DFT results

According to r2SCAN with half a core hole, an O atom (neighbours Ga at 1.86 Å (which has 4 O), In at 2.15 Å (6 O), In at 2.35 Å (6 O), In at 2.45 Å (6 O)) in amorphous InGaZnO4 cooled from the melt at 270 K/ps (quenched structure 1, no defects, broadening of 1 eV, energy axis shifted so the ZnO peak matches experiment) (remark: such values missed their lab check; a learned potential made the glass) has a 5th peak energy in O K-XANES (of 5 peaks) of 546.8 eV.